First-principles data

Crystal	Space group	System	Theory	Electronic density of states near the Fermi level (within about 0.2 eV) [states/eV per atom]
Au4Cu5Zn	C2/m, No. 12	(110) surface plane, 11.2 Å thick	GGA-PBEsol	0.338